DFT results

Crystal & Space group & Case & Functional & Remark & Calculated gap between filled and empty levels [eV] \\
\hline
Sb$_{4}$SeTe$_{5}$ & - & neutral Te-site vacancy (site 2 of 3) in a sheet, 20 atoms/cell & HSE06@PBE & - & 0.434 \\
Si-III & - & neutral interstitial O atom, 32 atoms/cell & hybrid DFT (HSE06) & - & 0.198 \\
Al$_{2}$NP & #160 & neutral P-on-Al antisite defect (3-fold site), 28 atoms/cell & DFT (LDA) & - & 0.000 \\
olivine-type Mn2SiS4 & Pnma & Au substituting for Mn (site 2 of 2), 1 in 8 & DFT-PBE & - & 0.000 \\
Al$_{4}$TeSe$_{2}$S & #156 & Ge-on-Al substitution (site 4 of 4), +0.75% biaxial strain in the (0001) plane (indexed on the ordered cell), 1 in 16 & PBE+D3(BJ) & doubtful: the moment doesn't fit the electron count, so bands are partly filled on this k-mesh & 0.000 \\
stannite-type Cu$_{2}$ZnSnSe$_{4}$ & - & - & DFT-PBE & - & 0.000 \\
Ga$_{4}$AlSb$_{5}$ & #44 & Ge-on-Ga substitution (site 1 of 2), 25% Ge doping & PW91 & - & 0.000 \\
ZnSnO$_{3}$ & #13 & - & DFT-PBE & - & 0.000 \\
GaSb & #156 & Si-on-Ga substitution, 1/18 substitution & DFT-PBEsol & - & 0.000 \\
SnSiGe2 & P3m1 & - & hybrid DFT (HSE06) & doubtful: the step to a band edge, which was taken from another method's bands, may not hold here & 0.000 \\
wurtzite InN & P63mc & C substituting for N, 5.56% C & DFT-PBE & - & 0.000 \\
In$_{4}$Sb$_{3}$As & #215 & Si-on-As substitution, 1/4 substitution & optB88-vdW & - & 0.000 \\
WMoS3Te & P3m1 & Br substituting for S (site 1 of 3), 1 in 12 & PBE+D3(BJ) & - & 0.000 \\
rhombohedral B$_{4}$C & - & Ga-on-C substitution (2-fold site), 1/12 substitution & mBJ & - & 0.000 \\
WMo$_{3}$S$_{8}$ & #187 & Br-on-S substitution (site 4 of 4), 1/24 substitution & PBEsol0 & - & 0.000 \\
Janus SnSSe & - & neutral Sn self-interstitial, +0.8% biaxial strain in the (0001) plane, 27-atom supercell & DFT (LDA) & - & 0.000 \\
GeSi$_{3}$ & #156 & neutral Ge-site vacancy, -1.5% biaxial strain in the (0001) plane, 36-atom supercell & AM05 & - & 0.000 \\
SnGe$_{7}$ & #156 & neutral Ge-site vacancy (site 3 of 7), 32 atoms/cell & HSE03 & doubtful: the step to a band edge, which was taken from another method's bands, may not hold here & 0.000 \\
1T-SnSe$_{2}$ & #164 & Fe-on-Sn substitution, biaxial ε$_{∥}$ = -1% on (0001), doping level 1/9 & rev-vdW-DF2 & doubtful: the moment doesn't fit the electron count, so bands are partly filled on this k-mesh & 0.000 \\
InGaN$_{2}$ & #156 & Si-on-In substitution (site 2 of 4), 25% Si doping & DFT (LDA) & - & 0.000 \\
WMoS$_{3}$Se & #156 & Bi-on-Mo substitution, 25% Bi doping & GFN1-xTB (tight binding) & - & 0.000 \\
As$_{2}$Te$_{3}$ & #12 & O-on-As substitution (6-fold site), 12.5% O doping & revPBE+D3(BJ) & - & 0.000 \\
BiTe & #164 & - & HSE03 & doubtful: the step to a band edge, which was taken from another method's bands, may not hold here & 0.000 \\
LuAl$_{3}$N$_{4}$ & #156 & Cd-on-Al substitution (site 3 of 3), 8.33% Cd doping & hybrid DFT (HSE06) & - & 0.000 \\